DFT results

crystal & symmetry & case & method & remark & result \\
\hline
trigonal Sn$_{2}$CuNi$_{8}$Co & P3m1 & - & vdW-DF-cx & - & density of states within about 0.4 eV of the Fermi energy 1.137 states/eV per atom; spin polarization ratio near the Fermi energy -34.61 %; maximum local spin moment 1.812 μ_B \\
tetragonal Ir$_{9}$CrV$_{2}$ & P4/mmm & - & DFT (PBEsol) & doubtful: two programs disagree under PBEsol & density of states within about 0.4 eV of the Fermi energy 0.729 states/eV per atom; maximum local spin moment 1.476 μ_B \\
monoclinic Nb$_{3}$WS$_{7}$Te & Pm & +1.2% biaxial strain in the (001) plane & rev-vdW-DF2 & - & density of states within about 0.4 eV of the Fermi energy 0.624 states/eV per atom; strain energy per atom 3.705 meV per atom; mean biaxial stress (tension positive) 2.602 GPa \\
orthorhombic Ir$_{2}$RuWO$_{8}$ & Cmm2 & +3% uniaxial strain along [100], other dimensions held & SCAN & - & density of states within about 0.4 eV of the Fermi energy 0.466 states/eV per atom \\
orthorhombic Au$_{5}$Fe$_{2}$Si & Pbam & - & r²SCAN+rVV10 & not the ground state & density of states within about 0.4 eV of the Fermi energy 0.486 states/eV per atom; spin polarization ratio near the Fermi energy -43.96 %; maximum local spin moment 3.218 μ_B \\
orthorhombic NiV$_{5}$Nb$_{6}$ & Immm & - & DFT (LDA) & - & density of states within about 0.4 eV of the Fermi energy 1.280 states/eV per atom \\
trigonal WNb$_{5}$C$_{3}$N$_{3}$ & P3m1 & - & DFT (r2SCAN) & - & density of states within about 0.4 eV of the Fermi energy 0.362 states/eV per atom \\
trigonal Zr$_{3}$HfP$_{4}$ & P3m1 & - & DFT (r2SCAN) & - & density of states within about 0.4 eV of the Fermi energy 0.297 states/eV per atom; relative energy E$_{rel}$ (reference: P$\bar{3}$m1 ordering) -1.155 meV per atom \\
monoclinic Mo$_{2}$ZrHfS$_{4}$Se$_{4}$ & C2/m & - & r²SCAN+rVV10 & - & density of states within about 0.4 eV of the Fermi energy 0.282 states/eV per atom \\
TaW2Mo5 & P4/mmm & - & DFT (PBEsol) & - & density of states within about 0.4 eV of the Fermi energy 0.485 states/eV per atom; relative energy E$_{rel}$ (reference: I4/mmm ordering) -1.006 meV per atom \\
monoclinic Cu$_{2}$Pd$_{8}$Fe & C2/m & +1% biaxial strain in the (001) plane & DFT (PBEsol) & - & density of states within about 0.4 eV of the Fermi energy 1.014 states/eV per atom; spin polarization ratio near the Fermi energy -17.39 %; maximum local spin moment 3.360 μ_B; strain energy per atom 2.493 meV per atom; mean biaxial stress (tension positive) 2.765 GPa \\
Zr2Re2STe7 & P3m1 & - & DFT (PBEsol) & - & density of states within about 0.4 eV of the Fermi energy 0.618 states/eV per atom \\